HSE06 on r²SCAN geometries run on a-In–Ga–Zn–O with cation ratio In:Ga:Zn = 2:3:1, In atom (bonded to 5 O; to 6 O without the defect; 2.51 Å from the defect) at an O vacancy (charge 0; the missing O was bonded to 2 In and 1 Ga; nearest metals Ga at 1.5 Å, In at 1.7 Å, In at 2.5 Å, Ga at 2.8 Å and Zn at 3.1 Å) (remark: such values missed their lab check, which had only other elements; a learned potential made the glass) finished: C_Q(¹¹⁵In) = 217 MHz
PBEsol on r²SCAN geometries run on RuTi (Pm-3m), vacancy-mediated Na diffusion, Ti-substitutional, in a pair with V_Ti, rich limits at Δμi = 0 or zero vacancy formation energy, whichever is reached first, without other compounds (remark: the same calculation in r2SCAN missed its lab check; may not be converged with the cell's size; an upper bound; diffusion in real samples may be far faster) finished: Q with thermal equilibrium vacancies (Ru-rich limit) = 5.22 eV, Q with thermal equilibrium vacancies (Ti-rich limit) = 6.73 eV
optB88-vdW//rev-vdW-DF2 run on the reaction N2O* → NO* + N* on Ir(111) precovered with 1.9 (EtCp) per nm², 1.61 nm² cell (remark: not checked against measurements; the layer rearranges into a lower form than its reference) finished: reaction energy E_rxn, non-interacting separate adsorbates = -0.93 eV
RPBE on r²SCAN geometries run on substitutional beryllium on an zirconium site in a-Ru50Zr50, averaged over sites (remark: not checked against measurements; a learned potential made the glass; only 1 site gave a value; sites were chosen for an easy hop of the host's atom) finished: dopant–vacancy pair binding energy, adjacent Zr vacancy, positive if attractive = -0.14 eV, energy barrier for hopping into an adjacent Zr vacancy = 0.22 eV
r2SCAN run on amorphous In-Ga-Zn oxide (In:Ga:Zn = 1:4:1), Ga atom (bonded to 4 O; 3.47 Å from the defect) at an O vacancy (charge +2; the missing O was bonded to 2 Ga and 1 Zn; nearest metals Ga at 1.6 Å, Ga at 2.4 Å, Zn at 2.7 Å, Ga at 3.0 Å and Ga at 3.5 Å) (remark: not checked against measurements; a learned potential made the glass; includes a lasting rearrangement of the glass; without the cell's charged background, about 0.2 eV higher per unit of positive charge; with the core hole its sign may differ) finished: initial-state chemical shift of the Ga 1s binding energy from its mean in the defect-free film = -0.03 eV, initial-state contribution to the Ga 1s binding energy shift, referenced to the same atom with no defect present = -0.08 eV
HSE06 run on hafnia (HfO2) (Pca21), Si–Zr defect pair (SiHf–ZrHf), charge +1, spin 1/2, about C1 symmetry, nucleus: Hf with 7 O at 2.01 to 2.48 Å, 2.48 Å from the atom with the most spin (remark: the electron may be partly the host's own; the isotropic part lacks core polarization) finished: ¹⁷⁷Hf principal hyperfine coupling constant (smallest in magnitude) = -3.79 MHz, intermediate-magnitude principal value of the ¹⁷⁷Hf hyperfine tensor = -4.09 MHz, hafnium-177 hyperfine interaction tensor eigenvalue farthest from zero = -4.22 MHz
r2SCAN run on cubic BN (F-43m) with Be on 6.25% of the B sites (5.3×10²¹ cm⁻³), periodic array of neutral dopants, at the undoped r2SCAN lattice, no spin-orbit coupling (remark: not checked against measurements) finished: Ω_cell × rms hole–dopant matrix element Mkk′ for k and k′ 1.23 Å⁻¹ apart at 0.47 eV from the band edge = 34 eV Å³
r2SCAN run on zinc-blende gallium(III) arsenide (F-43m), Na on the Ga site (NaGa), total magnetization (μB): 1 for q = -1, 0 for q = -2 (remark: such energies were too low in their lab check) finished: vertical photoluminescence energy for electron capture at charge -1 = 0.41 eV, optical ionization energy (vertical) for hole detrapping from charge -1 = 0.55 eV
vdW-DF2 run on SiHCl3(ads) on clean Pd(111), coverage 0.95 per nm², reacted: split into SiCl3 (on Pd) and H (on Pd), 1 Si-H bond opened (remark: the same calculation in r2SCAN+rVV10 missed its lab check; other products may be lower) finished: energy change on reactive adsorption of the gas-phase molecule (negative if exothermic) = -1.11 eV
LAK on r²SCAN geometries run on amorphous Ga-Zn oxide (Ga:Zn = 1:2), Zn atom (with a share of the trapped electrons; neighbours O at 1.97, 2.06 and 2.23 Å; nearest metal Ga at 2.57 Å; 3.48 Å from the defect) at an O vacancy holding one H (charge -1; as H on metal; the missing O was bonded to 1 Ga and 3 Zn; nearest metals Zn at 1.8 Å, Zn at 1.9 Å, Ga at 2.3 Å, Zn at 2.4 Å and Zn at 3.3 Å) (remark: such values missed their lab check; a learned potential made the glass; metals trap two of the electrons, and in HSE06 such forms are almost never as stable as charge +1; includes a lasting rearrangement of the glass; the sign means little, as η is near 1) finished: C_Q(⁶⁷Zn) = 21.9 MHz, asymmetry parameter of the nuclear quadrupole interaction = 0.99
PBE0-D3(BJ)//ωB97X-D3(BJ) run on gas-phase ligand exchange Al(CH3CH(CH3)O)(CH3)2 + GeH4 → AlH(CH3)2 + GeH3OCH(CH3)2 (remark: not checked against measurements) finished: ΔrH(298 K) = 120.9 kJ mol⁻¹
optB88-vdW on rev-vdW-DF2 geometries run on bare Co(0001) substrate, ordered monolayer of the amine C10H6F17N (R-NH2 → RNH2*, R = 1H,1H,2H,2H-perfluorodecyl), 2.72 molecules per square nanometre, with 1 in the computational cell (remark: not checked against measurements; uncertain by about 0.2 μB) finished: FM slab spin moment difference, coated minus uncoated = -0.4 μB per molecule
LAK ΔSCF on r²SCAN geometries run on amorphous ZrO2 sandwiched between TiN(001) electrodes with 5.2 additional O atoms/nm², N atom (bonded to 1 N at 1.41 Å and 4 Ti at 2.02 to 2.26 Å; 2.7 Å from the defect's centre; in the electrode's outer plane) at interstitial O (2.3 Å into the electrode from the electrode's outer plane) in a stack (remark: atoms' shifts narrowly missed their lab check; one small model of the interface; includes a wider rearrangement of the stack; atoms move off their sites) finished: N 1s core-level shift relative to the same atom in the defect-free structure = 1.14 eV
HSE06 run on Ga-on-As substitution close to the HfO2/GaAs(110) heterointerface, distance into GaAs from interface 1 of 5.2 Å, interface 1 being the upper (110) face of GaAs against HfO2, neighbours 4 Ga (remark: one site in one model; shallow levels aren't counted) finished: lowest-energy charge state with the Fermi level at the GaAs valence band edge = 1 e, stable charge state at the CBM of GaAs = -2 e
r²SCAN ΔSCF on r²SCAN+rVV10 geometries run on AlN(10-10) surface with every topmost Al capped by one NH2 and every topmost N by one H, Cl atom (bonded to Al; accepting 3 H bonds from N; one of 2 alike) of intact adsorbed AlCl3, coverage 1.08 × 10¹⁴ cm⁻² (remark: not checked against measurements) finished: Cl 2p3/2 binding energy shift relative to Cl bonded to Al in gas-phase AlCl3 = -4.27 eV, Cl 2p3/2 BE shift, initial-state part (reference: Cl bonded to Al in gas-phase AlCl3) = -2.80 eV, final-state component ΔE_final of the Cl 2p3/2 shift from Cl bonded to Al in AlCl3 gas = -1.47 eV
ωB97M-V/SMD//B3LYP-D4 run on aqueous cleavage of the Si-O bond of SiH(SiH3)2-OH (a cluster model of silicon) by water (helped by H3PO4), 3 additional explicit water molecules, 1 M etchant, associative mechanism (remark: this method missed its lab check) finished: overall free-energy barrier ΔG‡ (25 °C, largest climb from the reactants or any earlier minimum) = 60.6 kJ mol⁻¹, base-10 logarithm of the per-bond Eyring rate in s⁻¹ at 25 °C and an etchant concentration of 1 mol L⁻¹ = 2.2, base-10 logarithm of the second-order rate constant per bond in L/(mol·s) from the Eyring equation at 25 °C and infinite dilution = 2.2
HSE06-D3(BJ)//r²SCAN+rVV10 run on Si(110):H (1 H per top Si), etch step (*Si)(*SiH)2SiH + NF2(g) → (*Si)(*SiH)2Si• + NHF2(g) (NF2• taking H), in-plane cell area of 1.25 nm² (remark: not checked against measurements) finished: E_ads of the reactant (negative if bound) = -0.09 eV, E_rxn (non-interacting products minus non-interacting reactants) = 0.13 eV, final-state energy relative to the separated reactants (products still adsorbed) = -0.09 eV, desorption energy E_des of the volatile product = 0.22 eV
r²SCAN+rVV10 run on HNMe2 adsorbed on Ge(110), with one H on each top Ge atom, coverage 0.74 × 10¹⁴ cm⁻², molecular state finished: minimum nonbonded N(ads)···Ge(surf) distance = 3.18 Å
HSE06 run on rutile (titania), Ni on the Ti site (NiTi), charge +2, spin 1, about Cs symmetry, nucleus: O with 1 Ni at 1.87 Å and 2 Ti at 1.93 to 2.10 Å, 2.6 Å from the atom with the most spin (remark: a lower, rearranged state exists; the ground state is unsure) finished: p-orbital spin population in the atom's PAW sphere = 0.053 electrons
RPBE run on interfacial diffusion of Cl along the N-terminated Ir(111)–TiN(111) coincidence boundary, surface cell ratio 16:13, misorientation 13.9°, ε1 = 0.8% and ε2 = 0.8% in TiN (remark: the same calculation in r2SCAN missed its lab check; an idealized interface) finished: activation energy Q for diffusion parallel to [-101], incl. any defect formation = 2.49 eV, activation energy Q for diffusion parallel to [1-21], incl. any defect formation = 2.49 eV, activation energy in the easiest direction minus the bulk value = -0.49 eV, activation enthalpy of s·δ·Dgb relative to volume diffusion, lowest-energy direction = -4.17 eV
binary-encounter-Bethe (BEB) theory on G0W0 levels//ωB97X-D3(BJ) run on gaseous AsHCl2, name: dichloroarsine (remark: not checked against measurements) finished: 100 eV total electron ionisation (EI) cross-section = 10.5 Å², 200 eV total electron ionisation (EI) cross-section = 7.91 Å², 500 eV total electron ionisation (EI) cross-section = 4.45 Å², 1000 eV total electron ionisation (EI) cross-section = 2.64 Å²
r2SCAN run on Si vacancy close to the SiO2/strained Si0.75Ge0.25(001) interface (in-plane lattice constant of Si), 7.8 Å into Si0.75Ge0.25 from interface 1, local environment 1 Ge + 3 Si (remark: one site in one model; shallow levels aren't counted) finished: lowest-energy charge state with the Fermi level at the Si0.75Ge0.25 valence band edge = 0.00 e, stable charge state at the CBM of Si0.75Ge0.25 = -2 e
HISS run on an O vacancy holding one H in amorphous Ga-Sn oxide (Ga:Sn = 1:1) (remark: a learned potential made the glass; not checked against measurements; some of its traps are shallow in r2SCAN, and may ionise in a larger cell; at some sites another trap is over 1 eV lower) finished: std. dev. of the charge-state transition level ε(+1/-1) over sites = 0.41 eV, standard deviation of the (+1/-1) charge transition level over sites, after any downhill hop in each charge state = 0.55 eV
PBEsol ΔSCF on HSE06 geometries run on interface model of monoclinic HfO2(001) on a-SiO2, Hf atom (bonded to 1 H at 1.99 Å and 7 O at 2.07 to 2.39 Å; bonded to the added H; 4.2 Å into the monoclinic HfO2 from the interface) at interstitial H (charge -1; 4.5 Å into the monoclinic HfO2 from the interface) in a stack (remark: atoms' shifts narrowly missed their lab check; one small model of the interface; the frozen core made Hf's shifts 21% too large in test molecules) finished: Hf 4f core-level shift relative to the same atom in the defect-free structure = -0.47 eV, Hf 4f binding-energy shift excluding final-state screening, vs. the same atom with no defect = -0.35 eV, final-state contribution to the Hf 4f core-level shift relative to the same atom without the defect = -0.12 eV
harmonic transition-state theory on optB88-vdW//rev-vdW-DF2 run on surface reaction SiIN(CH3)2* → N(CH3)2* + SiI* on tetragonal MoSi2(110) (Mo/Si termination) (remark: the same calculation in rev-vdW-DF2 missed its lab check on barriers; an adsorbate has partly split) finished: log10 of the forward rate constant in s⁻¹ at 200 °C = 3.5, log10 of the forward rate constant in s⁻¹ at 300 °C = 5.3, log10 of the forward rate constant in s⁻¹ at 400 °C = 6.5
harmonic transition-state theory on optB88-vdW//rev-vdW-DF2 run on reaction Ru(cod)(CO)3* → Ru(cyclo[CCH2CH2CHCHCH2CH2CH])(CO)3* + H* on Ru(0001) precovered with 7.5 NH per nm², 1.59 nm² cell, cod: 1,5-cyclooctadiene (remark: the same calculation in rev-vdW-DF2 missed its lab check on clean surfaces' barriers; it may split as it lands; the layer has a lower arrangement that the search missed; the barrier may be too high, as the path starts above the reactants' lowest state; the saddle has no imaginary mode on a rigid slab; may be too fast, as any rise to the separated fragments isn't counted) finished: log10 of the forward rate constant in s⁻¹ at 200 °C = 2.2, log10 of the forward rate constant in s⁻¹ at 300 °C = 4.1, log10 of the forward rate constant in s⁻¹ at 400 °C = 5.4
PW6B95-D3(BJ)//ωB97X-D3(BJ) run on reactant complex of the gas-phase protolysis Ni(tmeda)Cl2 + CH3CH(CH3)OH → Ni(CH3CH(CH3)O)(tmeda)Cl + HCl, triplet; tmeda: tetramethylethylenediamine (remark: not checked against measurements) finished: enthalpy change from the free reactants at 298 K = -62.6 kJ mol⁻¹
transition-state theory on r²SCAN+rVV10 with PBEsol's prefactor run on isolated Cu(ads) at step B (triangular microfacet) of Ti(0001) (remark: this method missed its lab check on barriers; only a scale, as the barrier is under 3 kT) finished: on-terrace surface-diffusion hopping rate per path at 250 °C = 2e+11 s⁻¹, on-terrace surface-diffusion hopping rate per path at 400 °C = 3.2e+11 s⁻¹
r²SCAN+rVV10 run on polar orthorhombic (Pca21) HfO2 with Mg on 3.12% of the cation sites and compensating vacancies on 1.56% of the O sites, ε = +2% (biaxial), (001) film, Hf31MgO63 SQS supercell, uniform P reversal, spacer and polar layers trading places (remark: not checked against measurements; the path passes a structure below both polar states) finished: polarisation switching barrier = 18.3 meV per formula unit
RPBE on r²SCAN geometries run on AlIr (Pm-3m), vacancy-mediated vanadium diffusion, substituting for Al, as a complex with a vacant Al site (remark: not checked against measurements) finished: impurity–vacancy binding energy (positive if attractive) = -0.01 eV
r²SCAN+rVV10 on rev-vdW-DF2 geometries run on clean GaN(10-10) surface, ordered monolayer of the thiol C10H5F17S (R-SH → RS* + H*, R = 1H,1H,2H,2H-perfluorodecyl, H* on a surface anion), 2.03 molecules per square nanometre, with 1 in the computational cell (remark: this kind of calculation missed its lab check; such changes were mostly too negative) finished: ΔWF upon coating (vacuum-level offset, band bending not included) = 0.21 eV
r2SCAN run on a-In–Ga–Zn–O with cation ratio In:Ga:Zn = 1:3:6, Zn atom (bonded to 4 O; 3.46 Å from the defect) at interstitial H (charge -1; as a hydroxyl; nearest metals Ga at 2.3 Å, Zn at 2.3 Å, Zn at 2.6 Å, Zn at 2.7 Å and Zn at 2.8 Å) (remark: such values missed their lab check; a learned potential made the glass; metals trap two of the electrons, and in HSE06 such forms are almost never as stable as charge +1; the sign means little, as η is near 1) finished: C_Q(⁶⁷Zn) = 17.9 MHz, asymmetry parameter of the nuclear quadrupole interaction = 0.94